Simulation summary

TASK run on V_O with added S near the a-La2O3/a-SiO2 interface, 0.5 Å into the amorphous La2O3 from interface 1 (remark: one site in one model; the glass itself may hold the carrier; includes a wider rearrangement of the stack; the same calculation in HSE06 missed its lab check) finished: Fermi level above the amorphous La2O3 VBM at which charge states +2 and 0 have equal formation energy = 0.85 eV
HISS run on H_i near the a-La2O3/a-HfO2 interface, 2.6 Å into the amorphous HfO2 from interface 1, bonded to 1 O at charge +1, bonded to 1 Hf + 2 La at charge -1 (remark: one site in one model; a metastable level in HSE06; the H stays a proton, with its electrons on the stack's own atoms; a charge may be bound only by the small cell; its depth differs with its charge; the same calculation in HSE06 missed its lab check) finished: Fermi level above the amorphous La2O3 VBM at which charge states 0 and -1 have equal formation energy = 1.89 eV